Simulation summary

monoclinic Sr₂TaN₃(010) (C2/c, #15) by r²SCAN -> ionization potential 2.45 eV
scheelite-type lutetium arsenate(001) by r²SCAN -> ionization potential 7.82 eV